First-principles data

r²SCAN gives Y4O5 (Iba2) (spin polarization neglected) an E_form of -3.54 eV/atom.
r2SCAN+U gives MnUO4 (Imma) an E_form of -2.99 eV/atom.